## magnesium metaphosphate [P3̄1m]
DFT-PBEsol results
enthalpy of formation: -2.38 eV atom⁻¹

## Pt3GeSe4Te4 [Cm]
rVV10 results
enthalpy of formation: -0.28 eV atom⁻¹

## CdPtNiPb [F4̄3m]
DFT (LDA) results
enthalpy of formation: 0.03 eV atom⁻¹

## CuNiGe4 [R-3m]
RPA@r2SCAN results
enthalpy of formation: 0.08 eV atom⁻¹